Within LDA, the ruthenium germanide Ru5Ge (P2/m, No. 10) (-1% uniaxial strain along [010]) is found to have a density of states N(E) averaged over approximately EF ± 0.2 eV of 1.089 states/eV per atom.
the scandium sulfide Sc2S3 (Pbcn, No. 60) was studied in PBEsol, where its lowest zone-centre optic mode frequency (negative when imaginary) equals 41.78 1/cm.
CeZrPd2Sb2 (P-3m1) was studied in MACE-MPA-0 (machine-learned potential) (remark: not the ground state), where its second-order elastic constant C44 equals 42.83 GPa, its Poisson's ratio (Voigt–Reuss–Hill average) equals 0.317, its polycrystalline longitudinal elastic wave velocity vl equals 4.067 km/s, its polycrystalline shear wave velocity equals 2.106 km/s and its Debye temperature derived from elastic moduli equals 250.6 K.
Within PBEsol, AlB2-type LuB2 is found to have a density of states N(E) averaged over approximately EF ± 0.4 eV of 0.282 states/eV per atom.
Within HSE06, ordered Cs0.5K0.5Br (R-3m, No. 166) is found to have a formation energy from the elements of -1.9 eV/atom.
Rb2In2As2O (C2/m, No. 12) was studied in PBEsol, where its isotropic shear modulus μ (Hill approximation) equals 17.56 GPa, its Hill Young's modulus EH equals 43.51 GPa, its Poisson's ratio (Voigt–Reuss–Hill average) equals 0.239, its polycrystalline longitudinal elastic wave velocity vl equals 3.210 km/s, its polycrystalline shear wave velocity equals 1.881 km/s and its Debye temperature derived from elastic moduli equals 206.8 K.
Cr2AlB (P63/mmc) was studied in r2SCAN, where its computed band gap equals 0.0 eV.
Within SG4, ZnPbAsSb (Cc, No. 9) is found to have a density of states N(E) averaged over approximately EF ± 0.4 eV of 0.166 states/eV per atom.
Within HSE06+BSE, MgZn3O4 (P-43m) is found to have a BSE refractive index at 589 nm of 2.128.
Within PBEsol, the potassium indium gallium sulfide K2InGaS4 (I-4, No. 82) (remark: doubtful: the cell is unstable against strain in DFT) is found to have a second-order elastic constant C11 of 70.62 GPa, a second-order elastic constant C12 of 25.72 GPa, a second-order elastic constant C13 of 21.24 GPa, a second-order elastic constant C33 of 22.81 GPa and a second-order elastic constant C44 of 13.70 GPa.
Within PBEsol, TiPtZn (P4mm) is found to have a cell volume per atom of 15 Å³ per atom.
the Ti-Ag-Ga compound Ti3AgGa2 (P4/mmm, No. 123) was studied in PBEsol, where its computed band gap equals 0.0 eV.
Within HISS, the lead cadmium tin sulfide PbCdSnS3 (P3m1, No. 156) is found to have a computed band gap of 1.1 eV.
Within r2SCAN, the silver manganese thallium telluride AgMn2TlTe4 (I-42m, No. 121) is found to have a me* of 0.63 mₑ.
Ta8Pd (I4/mmm) (at 3 GPa) was studied in HSE06, where its density of states N(E) averaged over approximately EF ± 0.2 eV equals 0.553 states/eV per atom.
Within r2SCAN, K2Sn2TeSe5 (P1, No. 1) is found to have a lowest zone-centre optic mode frequency (negative when imaginary) of 40.25 1/cm, a relative permittivity εr (electronic contribution, averaged over directions) of 5.892 and a directionally averaged long-wavelength refractive index of 2.427.
Within B3PW91, MgBe2ZnS4 (P-42m) is found to have a computed smallest direct gap of 4.661 eV.
Within PBEsol, Ti2PtRuSi2 (Pmn21) is found to have a cell volume per atom of 14 Å³ per atom.
the barium copper oxide BaCu2O4 (I41/a, No. 88) was studied in r2SCAN (remark: without LO-TO splitting), where its highest Γ-point phonon frequency equals 675 1/cm.
CuHg2GaTe2SeS (P1) was studied in HISS+SOC, where its computed band gap equals 1.0 eV.
Within PET-OMat-S (machine-learned potential), RhPSe (P213, No. 198) is found to have a cell volume per atom of 17 Å³ per atom.
Within SCAN, Ir4SbAs3Se4 (R3) is found to have a me* of 0.40 mₑ.
K2Bi2O2SSe (P4mm, No. 99) was studied in PBEsol, where its me* equals 0.22 mₑ.
IrNiCuAl3 (P4mm) was studied in vdW-DF2, where its cell volume per atom equals 14 Å³ per atom.